Relaxed structures from a DFT study of interstitial Cu at the Sb core of the 30° Shockley partial in AlSb (F-43m)

They can include metastable forms and reference structures, such as a clean host or a free molecule. Learned potentials proposed many of the starting structures, and made any amorphous part.

The defect in the dipole's cell (Al288CuSb288, charge +1), relaxed in r2SCAN:
577
Lattice="23.3494 -21.4254 1.0394 22.1577 21.4254 -0.9375 0 0 17.4789" pbc="T T T"
Sb 13.612 10.256 -0.401
Al 16.156 11.136 -0.263
Al 31.293 11.133 -0.331
Sb 18.733 6.686 -0.211
Sb 26.31 6.667 -0.179
Al 21.264 7.565 -0.176
Al 28.825 7.55 -0.239
Sb 21.23 10.238 -0.191
Sb 28.789 10.223 -0.243
Al 23.756 11.122 -0.186
Sb 16.183 13.816 -0.234
Al 18.723 14.7 -0.157
Al 26.271 14.685 -0.182
Sb 23.872 3.105 -0.09
Al 18.806 4.016 -0.136
Al 26.387 3.995 -0.117
Sb 23.753 13.797 -0.147
Sb 18.79 17.376 -0.064
Sb 26.295 17.361 -0.098
Al 24.002 0.433 0.042
Al 21.327 18.283 -0.038
Sb 14.119 -0.486 0.138
Al 16.575 0.459 0.05
Al 14.142 -3.169 0.3
Al 29.27 -3.116 0.253
Sb 31.91 -7.553 0.419
Sb 34.465 -3.907 0.415
Al 11.683 -6.875 0.498
Al 34.444 -6.609 0.523
Sb 11.714 -4.243 0.504
Sb 9.135 -7.636 0.64
Al 6.637 -3.155 0.768
Al 37.026 -3.063 0.909
Sb 6.69 -0.46 0.93
Al 4.242 0.487 1.042
Sb 44.898 -0.462 1.166
Al 42.398 0.448 1.231
Sb 4.6 3.144 1.312
Sb 37.194 -0.405 1.365
Al 7.159 4.023 1.373
Sb 7.231 6.699 1.486
Al 37.579 4.078 1.615
Sb 37.619 6.74 1.655
Al 9.777 7.57 1.682
Sb 12.44 3.082 1.811
Sb 35.073 3.257 1.808
Al 32.586 7.614 1.803
Sb 32.567 10.276 1.829
Al 12.344 11.179 1.759
Sb 14.914 6.69 1.865
Sb 30.094 6.676 1.937
Sb 17.431 10.25 1.935
Sb 10.435 -0.671 1.99
Al 14.969 4.016 1.95
Al 30.16 4 2.004
Sb 22.527 6.671 2.017
Al 17.453 7.574 1.959
Al 25.049 7.555 2.007
Sb 25.012 10.228 1.995
Al 19.966 11.132 1.992
Al 27.53 11.109 1.95
Sb 19.978 13.808 2.031
Sb 27.519 13.782 1.985
Al 22.505 14.698 2.048
Sb 32.741 -0.452 2.119
Sb 20.078 3.114 2.07
Sb 27.654 3.106 2.07
Al 22.602 3.999 2.083
Sb 22.557 17.374 2.141
Al 25.079 18.28 2.113
Sb 25.303 -0.46 2.22
Al 20.239 0.446 2.247
Al 27.814 0.434 2.181
Al 12.811 0.456 2.244
Sb 17.729 -0.451 2.295
Sb 20.398 -18.297 2.393
Al 22.914 -17.388 2.354
Sb 22.987 -14.714 2.438
Al 25.512 -13.819 2.447
Al 22.99 -6.688 2.448
Sb 22.929 -4.015 2.376
Al 17.882 -3.125 2.404
Al 25.452 -3.13 2.381
Al 17.971 -13.806 2.504
Sb 17.976 -11.135 2.532
Sb 25.543 -11.143 2.48
Al 28.073 -10.254 2.525
Al 20.492 -10.249 2.483
Sb 20.47 -7.576 2.466
Sb 28.07 -7.579 2.498
Sb 15.38 -4.03 2.498
Sb 30.564 -4.008 2.479
Al 33.091 -3.075 2.531
Al 15.421 -6.709 2.551
Al 30.602 -6.683 2.579
Al 10.391 -3.287 2.604
Al 35.056 0.719 2.617
Sb 33.162 -11.164 2.683
Al 12.936 -10.299 2.672
Sb 12.924 -7.634 2.704
Sb 35.716 -7.551 2.74
Al 7.871 -6.765 2.837
Sb 7.883 -4.098 2.899
Al 38.266 -6.698 2.98
Al 8.162 0.45 2.99
Sb 38.325 -4.02 3.069
Al 40.887 -3.142 3.169
Sb 3.079 -0.462 3.236
Al 0.584 0.458 3.3
Sb 41.152 -0.473 3.397
Al 38.654 0.399 3.502
Sb 8.492 3.081 3.533
Sb 38.803 3.101 3.75
Al 11.042 3.958 3.883
Sb 11.068 6.647 3.897
Al 36.366 7.607 3.86
Al 33.869 4.177 4.004
Sb 33.828 6.816 3.995
Al 13.613 7.562 4.021
Sb 13.613 10.254 3.971
Al 31.308 11.131 4.035
Al 28.834 7.563 4.127
Sb 28.796 10.236 4.124
Al 16.154 11.141 4.109
Sb 16.174 13.823 4.14
Sb 16.258 3.108 4.174
Sb 31.426 3.106 4.176
Al 18.8 4.004 4.237
Al 26.389 3.996 4.248
Sb 18.725 6.677 4.16
Sb 26.319 6.67 4.188
Al 21.259 7.561 4.195
Sb 21.231 10.236 4.178
Al 23.757 11.124 4.184
Sb 23.765 13.802 4.22
Al 18.715 14.701 4.219
Al 26.286 14.693 4.186
Al 31.521 0.41 4.329
Sb 23.877 3.107 4.275
Sb 18.771 17.377 4.318
Sb 26.337 17.375 4.268
Al 21.307 18.281 4.338
Sb 21.537 -0.455 4.418
Sb 29.02 -0.46 4.412
Al 24.042 0.437 4.397
Sb 24.158 -18.289 4.534
Al 26.689 -17.38 4.541
Al 16.411 0.446 4.45
Al 19.145 -17.399 4.596
Sb 26.773 -14.706 4.635
Al 21.727 -13.822 4.632
Sb 24.257 -7.579 4.642
Sb 19.152 -4.02 4.585
Sb 26.73 -4.023 4.589
Al 21.663 -3.126 4.552
Al 29.256 -3.122 4.63
Sb 13.868 -0.464 4.555
Sb 19.212 -14.72 4.672
Al 29.307 -13.813 4.696
Sb 21.748 -11.145 4.665
Sb 29.355 -11.134 4.724
Al 16.719 -10.258 4.729
Al 24.271 -10.254 4.661
Sb 16.698 -7.586 4.719
Al 19.21 -6.693 4.653
Al 26.786 -6.696 4.67
Al 14.111 -3.139 4.675
Sb 14.213 -11.162 4.827
Al 31.894 -10.241 4.842
Sb 31.915 -7.55 4.788
Sb 34.483 -3.905 4.78
Al 11.628 -6.719 4.871
Al 34.45 -6.608 4.889
Sb 11.607 -4.015 4.859
Sb 9.128 -7.623 5.008
Al 6.703 -3.163 5.125
Sb 6.977 -0.478 5.232
Al 35.115 0.717 5.233
Al 37.066 -3.097 5.258
Al 4.442 0.453 5.373
Sb 44.82 -0.462 5.561
Al 42.321 0.45 5.638
Sb 37.431 -0.473 5.714
Sb 4.626 3.127 5.669
Al 7.168 4.02 5.677
Sb 7.238 6.695 5.841
Al 37.605 4.08 5.954
Sb 37.628 6.742 6.023
Al 9.778 7.57 6.039
Sb 35.116 3.234 6.132
Al 12.344 11.182 6.128
Sb 12.412 3.107 6.157
Sb 14.893 6.661 6.243
Al 32.579 7.625 6.206
Sb 32.564 10.284 6.213
Al 30.149 4.006 6.341
Sb 30.088 6.681 6.307
Al 17.444 7.558 6.33
Sb 17.425 10.237 6.302
Al 27.53 11.105 6.321
Sb 20.087 3.114 6.436
Sb 27.645 3.107 6.44
Al 15.027 3.984 6.36
Sb 22.53 6.671 6.385
Al 25.052 7.554 6.373
Sb 25.012 10.227 6.364
Al 19.964 11.123 6.36
Sb 19.981 13.8 6.396
Sb 27.512 13.777 6.361
Al 22.509 14.696 6.413
Sb 32.961 -0.392 6.472
Al 22.61 3.999 6.45
Sb 22.567 17.373 6.499
Al 25.089 18.285 6.47
Sb 17.762 -0.459 6.596
Sb 25.271 -0.463 6.611
Al 20.265 0.445 6.578
Al 27.771 0.435 6.582
Al 22.906 -17.388 6.731
Sb 20.384 -18.296 6.769
Sb 22.983 -14.712 6.811
Al 25.506 -13.811 6.819
Sb 20.468 -7.575 6.842
Al 22.988 -6.69 6.822
Sb 15.383 -4.04 6.841
Sb 22.925 -4.017 6.752
Sb 30.589 -3.987 6.844
Al 17.885 -3.131 6.76
Al 25.446 -3.131 6.755
Al 12.691 0.409 6.811
Al 17.976 -13.803 6.872
Sb 17.977 -11.133 6.907
Sb 25.544 -11.136 6.85
Al 20.493 -10.248 6.856
Al 28.078 -10.25 6.9
Sb 28.081 -7.571 6.869
Al 15.427 -6.717 6.905
Al 30.615 -6.668 6.948
Al 33.122 -3.041 6.889
Al 12.934 -10.298 7.01
Sb 12.924 -7.633 7.006
Sb 33.164 -11.166 7.053
Sb 35.711 -7.549 7.112
Al 7.865 -6.78 7.218
Al 10.386 -3.393 7.159
Sb 7.852 -4.11 7.306
Al 38.259 -6.693 7.361
Cu 10.548 1.722 7.398
Sb 38.305 -4.013 7.467
Sb 3.128 -0.454 7.529
Al 40.865 -3.132 7.552
Al 0.625 0.459 7.615
Al 7.982 0.462 7.555
Sb 41.056 -0.456 7.819
Sb 10.338 -0.771 7.917
Sb 8.415 3.15 7.926
Al 38.55 0.475 7.962
Sb 38.785 3.148 8.134
Al 36.362 7.612 8.226
Al 33.867 4.055 8.347
Sb 11.059 6.685 8.28
Sb 13.614 10.26 8.339
Al 11.124 4.02 8.355
Sb 33.852 6.727 8.352
Al 13.62 7.571 8.404
Al 31.293 11.133 8.408
Sb 31.391 3.133 8.533
Sb 18.733 6.687 8.53
Al 28.826 7.551 8.501
Sb 21.231 10.239 8.549
Sb 28.789 10.224 8.497
Al 16.16 11.137 8.478
Sb 16.184 13.816 8.505
Al 31.607 0.471 8.615
Sb 16.298 3.105 8.576
Sb 23.873 3.105 8.649
Al 18.823 4.017 8.606
Al 26.388 3.995 8.621
Sb 26.31 6.667 8.56
Al 21.266 7.566 8.564
Al 23.757 11.123 8.554
Sb 23.755 13.799 8.592
Al 18.724 14.7 8.583
Al 26.274 14.687 8.559
Sb 26.301 17.366 8.641
Sb 29.098 -0.45 8.745
Sb 18.79 17.376 8.675
Al 21.328 18.283 8.701
Sb 21.49 -0.454 8.8
Al 16.583 0.445 8.794
Al 24.003 0.433 8.78
Sb 24.177 -18.289 8.896
Al 26.71 -17.381 8.903
Al 21.649 -3.125 8.923
Sb 14.117 -0.489 8.892
Al 19.144 -17.393 8.974
Sb 19.211 -14.715 9.045
Sb 26.779 -14.708 8.997
Al 21.727 -13.819 9.005
Sb 21.752 -11.143 9.035
Al 24.274 -10.251 9.033
Sb 24.264 -7.576 9.011
Al 19.196 -6.691 9.024
Al 26.792 -6.689 9.038
Sb 19.135 -4.016 8.959
Sb 26.741 -4.014 8.955
Al 14.148 -3.177 9.04
Al 29.27 -3.116 8.992
Al 29.317 -13.834 9.067
Sb 29.359 -11.15 9.094
Al 16.707 -10.257 9.099
Sb 16.68 -7.583 9.093
Sb 14.191 -11.141 9.196
Al 31.894 -10.249 9.216
Sb 31.91 -7.556 9.16
Al 11.683 -6.878 9.241
Sb 34.464 -3.908 9.155
Al 34.443 -6.61 9.263
Sb 11.715 -4.239 9.261
Sb 9.133 -7.634 9.381
Al 6.645 -3.149 9.516
Al 37.025 -3.064 9.649
Sb 6.696 -0.449 9.69
Al 4.239 0.487 9.788
Sb 44.899 -0.462 9.903
Al 42.398 0.448 9.969
Sb 37.193 -0.405 10.104
Sb 4.614 3.144 10.053
Al 7.178 4.008 10.195
Sb 7.239 6.687 10.227
Al 37.578 4.078 10.354
Sb 37.619 6.74 10.393
Sb 35.072 3.257 10.547
Al 9.781 7.564 10.454
Al 32.586 7.615 10.542
Al 12.345 11.179 10.502
Sb 12.457 3.083 10.581
Sb 14.916 6.691 10.613
Sb 32.567 10.277 10.569
Al 14.989 4.018 10.712
Al 30.16 4 10.743
Sb 30.094 6.677 10.677
Al 17.457 7.575 10.702
Al 25.05 7.555 10.746
Sb 25.012 10.228 10.735
Sb 17.432 10.25 10.676
Al 19.967 11.132 10.732
Al 27.53 11.109 10.69
Sb 27.518 13.781 10.726
Sb 10.437 -0.683 10.825
Sb 20.084 3.114 10.815
Sb 27.653 3.107 10.809
Al 22.607 4 10.823
Sb 22.528 6.671 10.757
Sb 19.979 13.808 10.77
Al 22.506 14.698 10.788
Sb 32.74 -0.453 10.858
Al 27.814 0.435 10.92
Sb 22.559 17.374 10.879
Al 25.081 18.28 10.855
Sb 17.735 -0.454 11.039
Sb 25.303 -0.459 10.959
Al 12.826 0.45 11.01
Al 20.244 0.445 10.985
Sb 20.401 -18.297 11.133
Al 22.918 -17.389 11.095
Sb 22.929 -4.015 11.115
Al 17.882 -3.127 11.146
Al 25.451 -3.129 11.12
Sb 22.989 -14.714 11.179
Al 17.97 -13.806 11.243
Al 25.513 -13.819 11.19
Sb 25.544 -11.144 11.22
Al 20.491 -10.249 11.222
Sb 20.47 -7.575 11.205
Sb 28.071 -7.581 11.238
Al 22.99 -6.688 11.188
Sb 15.379 -4.033 11.242
Sb 30.564 -4.009 11.219
Sb 17.975 -11.135 11.272
Al 28.075 -10.258 11.267
Al 15.421 -6.711 11.289
Al 30.603 -6.684 11.32
Al 33.091 -3.075 11.271
Sb 33.164 -11.17 11.428
Al 12.935 -10.295 11.412
Sb 12.922 -7.63 11.45
Al 10.395 -3.311 11.385
Al 35.055 0.718 11.357
Sb 35.716 -7.552 11.479
Al 7.869 -6.766 11.582
Sb 7.879 -4.099 11.649
Al 38.266 -6.698 11.719
Sb 38.324 -4.02 11.808
Al 8.148 0.453 11.773
Al 40.886 -3.142 11.908
Sb 3.075 -0.462 11.979
Al 0.582 0.459 12.038
Sb 41.151 -0.473 12.135
Al 38.653 0.399 12.24
Sb 8.517 3.073 12.328
Sb 38.802 3.1 12.488
Al 36.365 7.607 12.598
Al 11.087 3.926 12.696
Al 33.868 4.177 12.743
Sb 11.078 6.625 12.657
Sb 33.827 6.816 12.734
Sb 13.613 10.256 12.712
Al 13.614 7.564 12.774
Al 16.155 11.142 12.85
Al 31.308 11.132 12.775
Sb 16.265 3.114 12.932
Sb 31.426 3.106 12.915
Sb 18.727 6.679 12.902
Sb 26.319 6.67 12.928
Al 21.26 7.562 12.935
Al 28.834 7.563 12.867
Sb 21.232 10.237 12.918
Sb 28.796 10.236 12.865
Al 23.758 11.124 12.924
Sb 16.174 13.824 12.88
Al 26.285 14.692 12.928
Sb 23.878 3.108 13.017
Al 18.802 4.006 12.98
Al 26.39 3.997 12.988
Sb 23.764 13.802 12.96
Al 18.715 14.701 12.958
Sb 26.336 17.373 13.009
Al 24.043 0.438 13.136
Al 31.52 0.41 13.069
Sb 18.771 17.377 13.057
Al 21.306 18.282 13.077
Sb 21.538 -0.454 13.159
Sb 29.019 -0.46 13.151
Al 16.417 0.45 13.191
Sb 24.166 -18.289 13.273
Al 19.144 -17.399 13.334
Al 26.699 -17.38 13.289
Sb 19.152 -4.02 13.327
Sb 26.73 -4.023 13.327
Al 21.662 -3.125 13.292
Sb 13.886 -0.469 13.313
Sb 19.211 -14.719 13.411
Sb 26.777 -14.706 13.377
Al 21.727 -13.821 13.371
Al 29.314 -13.822 13.446
Sb 21.748 -11.144 13.404
Al 24.27 -10.254 13.401
Sb 24.257 -7.579 13.381
Al 19.209 -6.693 13.393
Al 26.785 -6.696 13.408
Al 14.102 -3.143 13.416
Al 29.255 -3.121 13.369
Sb 29.358 -11.141 13.463
Al 16.718 -10.257 13.468
Sb 16.697 -7.586 13.459
Sb 31.915 -7.552 13.529
Sb 34.483 -3.905 13.519
Sb 14.213 -11.162 13.565
Al 31.896 -10.243 13.588
Al 11.627 -6.711 13.621
Al 34.451 -6.608 13.629
Sb 11.599 -4.014 13.645
Sb 9.129 -7.623 13.75
Al 6.7 -3.164 13.881
Al 37.066 -3.097 13.998
Sb 6.958 -0.48 13.997
Al 35.116 0.717 13.972
Al 4.432 0.457 14.119
Sb 44.818 -0.461 14.299
Al 42.319 0.451 14.376
Sb 4.634 3.129 14.416
Sb 37.431 -0.472 14.453
Al 7.185 4.012 14.49
Sb 7.246 6.691 14.588
Al 37.605 4.08 14.693
Sb 37.628 6.741 14.762
Al 9.791 7.56 14.801
Sb 35.116 3.234 14.871
Al 32.579 7.624 14.946
Al 12.343 11.182 14.87
Sb 12.406 3.051 14.96
Sb 14.902 6.669 14.984
Sb 30.087 6.681 15.046
Sb 17.428 10.241 15.042
Sb 32.565 10.283 14.953
Al 14.951 3.988 15.079
Al 30.149 4.005 15.081
Sb 22.531 6.672 15.125
Al 17.443 7.564 15.07
Al 25.052 7.554 15.112
Sb 25.012 10.226 15.104
Al 19.964 11.126 15.1
Al 27.53 11.105 15.061
Sb 19.981 13.802 15.135
Sb 27.514 13.776 15.101
Sb 32.961 -0.392 15.211
Sb 20.087 3.115 15.179
Sb 27.645 3.107 15.18
Al 22.609 4 15.191
Al 22.508 14.696 15.152
Sb 22.565 17.373 15.238
Al 25.086 18.284 15.209
Sb 17.764 -0.456 15.339
Al 20.265 0.447 15.319
Al 27.771 0.435 15.322
Sb 25.27 -0.463 15.352
Sb 20.383 -18.296 15.506
Al 22.905 -17.387 15.467
Sb 22.983 -14.712 15.549
Sb 22.925 -4.017 15.492
Al 17.883 -3.128 15.5
Al 25.446 -3.131 15.494
Al 12.664 0.431 15.549
Al 17.976 -13.803 15.611
Al 25.507 -13.811 15.56
Sb 17.977 -11.132 15.646
Sb 25.544 -11.136 15.588
Al 20.492 -10.248 15.595
Al 28.077 -10.249 15.637
Sb 20.468 -7.575 15.582
Sb 28.081 -7.57 15.606
Al 15.426 -6.714 15.645
Al 22.987 -6.689 15.561
Sb 15.382 -4.038 15.582
Sb 30.589 -3.985 15.583
Al 33.122 -3.04 15.628
Al 12.935 -10.3 15.75
Sb 12.927 -7.639 15.747
Al 30.615 -6.666 15.686
Sb 33.166 -11.172 15.794
Sb 35.711 -7.549 15.852
Al 10.37 -3.284 15.935
Al 7.865 -6.774 15.959
Al 38.259 -6.693 16.101
Sb 7.862 -4.112 16.052
Sb 38.306 -4.013 16.207
Al 40.865 -3.132 16.291
Sb 3.118 -0.455 16.27
Al 8 0.486 16.301
Al 0.62 0.46 16.355
Sb 10.367 -0.664 16.544
Sb 41.057 -0.456 16.559
Al 38.551 0.475 16.702
Sb 8.461 3.115 16.688
Sb 38.785 3.149 16.873
Sb 11.064 6.635 17.022
Al 36.363 7.611 16.965
Al 11.049 3.939 17.054
Al 33.868 4.054 17.086
Sb 33.853 6.726 17.092
Al 13.605 7.565 17.136
Sb 16.28 3.116 17.29
Sb 31.391 3.133 17.273
Al 31.607 0.471 17.355
Sb 21.489 -0.453 17.541
Sb 29.098 -0.45 17.485
Sb 24.17 -18.289 17.633
Al 26.702 -17.383 17.641
Al 19.143 -17.393 17.712
Sb 26.779 -14.708 17.736
Al 21.727 -13.82 17.743
Sb 19.135 -4.015 17.697
Sb 26.741 -4.014 17.694
Al 21.649 -3.124 17.663
Sb 19.21 -14.715 17.784
Al 29.317 -13.826 17.804
Sb 21.752 -11.143 17.774
Sb 29.357 -11.143 17.831
Al 16.707 -10.256 17.839
Al 24.274 -10.251 17.772
Sb 16.681 -7.582 17.833
Sb 24.264 -7.576 17.75
Al 19.196 -6.69 17.764
Al 26.792 -6.689 17.776
Sb 14.192 -11.144 17.935
Al 31.894 -10.244 17.95
